Formula & System & Method & Remark & Segregation energy ΔE_seg from a bulk Al substitutional site (negative if bound) [eV] \\
\hline
Al Σ5 (001) twist GB (fcc) with Ti & solute swapped for an Al atom 3.1 Å from the plane of the boundary, one per 0.80 nm² of boundary area & r2SCAN & this method missed its lab check; may depend on the cell's size & -0.26 \\